Calculated properties

r2SCAN+rVV10 run on t-Hf0.5Zr0.5O2 (112) slab in vacuum (P42/nmc, 8 cation layers), Miller indices referred to a 3.6 × 3.6 × 5.2 Å cell, alternating Hf and Zr planes, 1 HF adsorbed per 37 Å² cell on each surface (remark: not checked against measurements; it may have no barrier to the lower form; sensitive to the arrangement of H; only metastable) finished: interlayer separation Δz between cation planes 1 and 2 (plane 1 on the higher-vacuum-level side) = 1.657 Å, interlayer separation Δz between cation planes 2 and 3 (plane 1 on the higher-vacuum-level side) = 1.891 Å, interlayer separation Δz between cation planes 3 and 4 (plane 1 on the higher-vacuum-level side) = 1.812 Å, interlayer separation Δz between cation planes 4 and 5 (plane 1 on the higher-vacuum-level side) = 1.807 Å, interlayer separation Δz between cation planes 5 and 6 (plane 1 on the higher-vacuum-level side) = 1.811 Å, interlayer separation Δz between cation planes 6 and 7 (plane 1 on the higher-vacuum-level side) = 1.871 Å
r2SCAN+rVV10 run on unsupported 2-cation-layer HfO2 (111) slab cleaved from the centrosymmetric orthorhombic Pbcn phase, indexing cell: 4.9 × 5.7 × 5.2 Å, adsorbates: none (remark: not checked against measurements) finished: vertical distance from cation layer 1 to cation layer 2, counted from the surface and averaged over the upper and lower faces = 3.009 Å